Simulation summary

With r²SCAN, we obtain for rhombohedral K$_{2}$TaSbO$_{6}$ in R$\bar{3}$m an ε$_{∞}$ of 4.35, a lowest zone-center optical phonon frequency of 131 cm-1, a highest Γ-point phonon frequency including LO–TO splitting of 906 cm-1 and a mean polar phonon frequency of 209 cm-1.
With r²SCAN+rVV10, we obtain for cubic MgPdSe in F$\bar{4}$3m a volume per atom of 18.8 Å³ per atom.
With a calculation of effective masses (r²SCAN on HSE06+D3's structure, without spin-orbit coupling), we obtain for MoTeSe in Pnnm a m$_{h}$* along the lightest direction of 0.97 m₀, a m$_{h}$* along the heaviest direction of 2.10 m₀, an energy separation between the highest and second-highest valence bands at the VBM k-point of 0.33 eV, a smallest vertical gap to the next band up among states near the conduction band edge of 0.37 eV and a minimum splitting between the top two valence bands near the VBM of 0.04 eV.
Calculations on (H3O)Ge2HBr2 in P3m1 with r²SCAN+rVV10 yield a calculated E$_{g}$ of 0.62 eV.
With r²SCAN+rVV10, we obtain for chalcopyrite CdGeAs$_{2}$ a magnetic moment of 0.00 μ_B/atom.
With Boltzmann equation in r²SCAN+rVV10, with Br's mass set to 35.5, we obtain for ErOBr in R-3m (temperature: 300, mass of: Br, mass: 35.5) a r2SCAN Boltzmann-transport lattice thermal conductivity κ$_{lat}$ at room temperature, averaged over x, y and z, with the mass of one element artificially changed of 12.94 W/(m K), a phonon thermal conductivity κ$_{ph}$ in the highest-κ direction at room temperature, from the Boltzmann equation with r2SCAN and a modified mass for one element of 18.57 W/(m K), a lowest directional κ$_{L}$ at room temperature (r2SCAN, phonon BTE, mass of one element altered) of 1.70 W/(m K), a κ$_{lat}$ anisotropy ratio (max/min) at room temperature from the r2SCAN phonon BTE with mass substitution on a single element of 10.93, a κ$_{lat}$ (avg., isotopically pure, 300 K, r2SCAN-BTE, mass of one element modified) of 13.14 W/(m K) and an average frequency-normalised phonon broadening at room temperature from Boltzmann transport in r2SCAN with a modified mass for one element of 1.0 %.
Calculations on tetragonal Zr$_{2}$Ag$_{3}$ in I4/mmm (ISPIN = 1) with r²SCAN yield a calculated density of 8.67 g/cm3, a cohesive energy per atom of 4.00 eV per atom and a DOS at E$_{F}$ of 1.138 per eV per atom.
With r²SCAN, we obtain for LiCdBS3 in P1 a volume per atom of 20.2 Å³ per atom.